DFT results

Au2 Ge2 Sc1 Y1 (P3m1) / WC / density of states within about 0.2 eV of the Fermi level 0.293 states/eV per atom
B1 In1 P1 Sb1 (Pmm2) / SG4 / density of states within about 0.2 eV of the Fermi level 0.252 states/eV per atom
Al1 Si1 Ti1 (Cmcm), keeping the TiGaSi lattice / r2SCAN / calculated band gap 0.00 eV
Ba1 Mg1 O1 Sr2 (P4/mmm) / WC / volume 29.9 Å³ per atom
W3Mo3Al2 (R32) / r2SCAN / volume 15.2 Å³ per atom
Ca1 Eu3 Sn8 (P-3m1) / HISS (remark: doubtful: it relaxed to a cell whose proportions differ from the given one's by over 8%) / net magnetic moment 1.75 μB per atom
chalcopyrite ZnSnN2 (I-42d) / mTASK / calculated band gap 0.81 eV
MgCuSe2 (Cm) / rev-vdW-DF2 (remark: doubtful: it includes the strain energy of another functional's geometry) / formation energy -0.61 eV per atom